Computed values

tetragonal Al2SiS (space group I-42d) was studied in MS2, where its mean atomic volume equals 22 Å³/atom. Within SevenNet-l3i5 (machine-learned potential), trigonal Ag2Au7 (space group P-31m) is found to have a mean atomic volume of 18 Å³/atom.